DFT results

formula	space group	case	method	remark	result
W4Mo4Cr	Fmmm	(010) surface, 4.7 Å film	PBEsol+DMFT	-	maximum dynamically screened moment of a d shell in the paramagnetic state 0.133 μB; instantaneous d-shell moment (maximum over sites) 1.798 μB; quasiparticle mass renormalization 1.091
FeB (iron monoboride)	#63	As_Fe defect, 1 out of 12	PBEsol+DMFT	-	maximum dynamically screened moment of a d shell in the paramagnetic state 1.019 μB; instantaneous d-shell moment (maximum over sites) 1.951 μB
1T-VS2	P-3m1	Mo substituting for V, 1 in 9	PBEsol+DMFT	-	maximum dynamically screened moment of a d shell in the paramagnetic state 0.312 μB; instantaneous d-shell moment (maximum over sites) 1.815 μB
WMo2Cr	F-43m	Cu substituting for Cr, 1 in 8	PBEsol+DMFT	-	maximum dynamically screened moment of a d shell in the paramagnetic state 0.153 μB; instantaneous d-shell moment (maximum over sites) 1.939 μB
Zr6TiBi2	P-62m	Hf substituting for Zr (14-fold site), 5.56% Hf	PBEsol+DMFT	-	maximum dynamically screened moment of a d shell in the paramagnetic state 0.109 μB; instantaneous d-shell moment (maximum over sites) 1.645 μB
MnTa₂F₁₂	#2	2D sheet, 1 monolayer	PBEsol+DMFT	-	maximum dynamically screened moment of a d shell in the paramagnetic state 4.908 μB; instantaneous d-shell moment (maximum over sites) 4.918 μB
Hf₂Ir₂CoNiAl₂	#115	Ga_Al defect, 25% Ga-doped	PBEsol+DMFT	-	maximum dynamically screened moment of a d shell in the paramagnetic state 0.742 μB; instantaneous d-shell moment (maximum over sites) 1.552 μB
Sc₃CoIn₂	#123	-	PBEsol+DMFT	-	maximum dynamically screened moment of a d shell in the paramagnetic state 0.610 μB; instantaneous d-shell moment (maximum over sites) 1.512 μB
Ag₂Cr₂TiSe₆ (101̄0)	#162	16.3 Å thick layer	PBEsol+DMFT	-	maximum dynamically screened moment of a d shell in the paramagnetic state 3.309 μB; instantaneous d-shell moment (maximum over sites) 3.537 μB
Cu₂MnGaSe₄	#121	Si_Ga defect, 1 out of 4	PBEsol+DMFT	-	maximum dynamically screened moment of a d shell in the paramagnetic state 4.302 μB; instantaneous d-shell moment (maximum over sites) 4.367 μB
CoRhSb4	Pc	-	PBEsol+DMFT	-	maximum dynamically screened moment of a d shell in the paramagnetic state 0.033 μB; instantaneous d-shell moment (maximum over sites) 1.354 μB; quasiparticle mass renormalization 1.128
WTiC2	P31m	Ta substituting for Ti (3-fold site), 1 in 9	PBEsol+DMFT	-	maximum dynamically screened moment of a d shell in the paramagnetic state 0.167 μB; instantaneous d-shell moment (maximum over sites) 1.529 μB
MgTi₂Ir₂Co₂Al	#115	-	PBEsol+DMFT	-	maximum dynamically screened moment of a d shell in the paramagnetic state 0.455 μB; instantaneous d-shell moment (maximum over sites) 1.570 μB
K₂MnI₅	#107	neutral Vac_I defect (1-fold site), cell size N_atoms = 32	PBEsol+DMFT	-	maximum dynamically screened moment of a d shell in the paramagnetic state 4.628 μB; instantaneous d-shell moment (maximum over sites) 4.671 μB
haydeeite (MgH₆Cu₃O₆Cl₂)	-	-	PBEsol+DMFT	-	maximum dynamically screened moment of a d shell in the paramagnetic state 0.878 μB; instantaneous d-shell moment (maximum over sites) 0.946 μB
BaAgVTe₃ (100)	#11	7.8 Å thick layer	PBEsol+DMFT	-	maximum dynamically screened moment of a d shell in the paramagnetic state 2.459 μB; instantaneous d-shell moment (maximum over sites) 2.783 μB
LaMnO₃ (lanthanum manganite)	#62	-	PBEsol+DMFT	-	maximum dynamically screened moment of a d shell in the paramagnetic state 3.862 μB; instantaneous d-shell moment (maximum over sites) 3.997 μB
WNi3	P63/mmc	(0001) surface, 4.2 Å film	PBEsol+DMFT	-	maximum dynamically screened moment of a d shell in the paramagnetic state 0.050 μB; instantaneous d-shell moment (maximum over sites) 1.054 μB; quasiparticle mass renormalization 1.177
MoCo5	P-62m	-	PBEsol+DMFT	-	maximum dynamically screened moment of a d shell in the paramagnetic state 0.432 μB; instantaneous d-shell moment (maximum over sites) 1.778 μB; quasiparticle mass renormalization 1.734
Co₂B (dicobalt boride)	#140	-	PBEsol+DMFT	-	maximum dynamically screened moment of a d shell in the paramagnetic state 0.436 μB; instantaneous d-shell moment (maximum over sites) 1.484 μB
V₂MoOs	#225	-	PBEsol+DMFT	-	maximum dynamically screened moment of a d shell in the paramagnetic state 0.095 μB; instantaneous d-shell moment (maximum over sites) 1.783 μB; quasiparticle mass renormalization 1.130
L12-ordered Fe₃Pt	-	Ru_Fe defect, 1 out of 24	PBEsol+DMFT	-	maximum dynamically screened moment of a d shell in the paramagnetic state 2.041 μB; instantaneous d-shell moment (maximum over sites) 2.516 μB
TiPt₅P	#123	Te_P defect, 1 out of 4	PBEsol+DMFT	-	maximum dynamically screened moment of a d shell in the paramagnetic state 0.241 μB; instantaneous d-shell moment (maximum over sites) 1.570 μB
FePt4PdP	P4/mmm	neutral Pd vacancy, 28-atom cell	PBEsol+DMFT	not the ground state	maximum dynamically screened moment of a d shell in the paramagnetic state 3.084 μB; instantaneous d-shell moment (maximum over sites) 3.184 μB
L12 TiCo₃	#221	W_Ti defect, 1 out of 8	PBEsol+DMFT	-	maximum dynamically screened moment of a d shell in the paramagnetic state 0.289 μB; instantaneous d-shell moment (maximum over sites) 1.614 μB
TaV2N	C2/m	-	PBEsol+DMFT	-	maximum dynamically screened moment of a d shell in the paramagnetic state 0.143 μB; instantaneous d-shell moment (maximum over sites) 1.799 μB; quasiparticle mass renormalization 1.239
Al₂TaNbO₈	#5	neutral Ta_Al defect (site 1 of 2), cell size N_atoms = 24	PBEsol+DMFT	-	maximum dynamically screened moment of a d shell in the paramagnetic state 0.929 μB; instantaneous d-shell moment (maximum over sites) 1.531 μB
InCrGaF₆	#5	neutral Gaᵢ defect, cell size N_atoms = 27	PBEsol+DMFT	-	maximum dynamically screened moment of a d shell in the paramagnetic state 3.934 μB; instantaneous d-shell moment (maximum over sites) 3.963 μB
Ni₅In₂Sn	#65	-	PBEsol+DMFT	-	maximum dynamically screened moment of a d shell in the paramagnetic state 0.125 μB; instantaneous d-shell moment (maximum over sites) 1.002 μB; quasiparticle mass renormalization 1.421
Cu3Sn	P63/mmc	Mn substituting for Cu, 8.33% Mn	PBEsol+DMFT	-	maximum dynamically screened moment of a d shell in the paramagnetic state 3.354 μB; instantaneous d-shell moment (maximum over sites) 3.525 μB
La₅CoAu₂ (010)	#55	12.4 Å thick layer	PBEsol+DMFT	-	maximum dynamically screened moment of a d shell in the paramagnetic state 0.032 μB; instantaneous d-shell moment (maximum over sites) 1.407 μB; quasiparticle mass renormalization 1.010
ε-Fe₅Al₈	-	Ru_Fe defect (13-fold site), 1 out of 10	PBEsol+DMFT	-	maximum dynamically screened moment of a d shell in the paramagnetic state 1.774 μB; instantaneous d-shell moment (maximum over sites) 2.256 μB